Task: estimate the harmonic transition-state theory on RPBE//rev-vdW-DF2 result for the surface reaction C2H5* + O* ⟶ C2H4* + OH* on the Ir(211) slab.
Answer: log10 of the forward rate constant in s⁻¹ at 200 °C, per site at unit coverages -1.7, log10 of the forward rate constant in s⁻¹ at 300 °C, per site at unit coverages 0.8, log10 of the forward rate constant in s⁻¹ at 400 °C, per site at unit coverages 2.6 and lg(k_rev/s⁻¹) at 300 °C, site-normalised, unit coverages -1.5